Computed values

1. tetragonal AlWNbTi(110) in P4mm, slab thickness = 4.6 Å: GGA-PBEsol surface energy 2.41 J m⁻²
2. tetragonal Cu$_4$Ni$_4$Rh(110) in I4/mmm, slab thickness = 10.7 Å: HSE (remark: doubtful: it includes the strain energy of another functional's geometry) surface energy 0.60 J m⁻²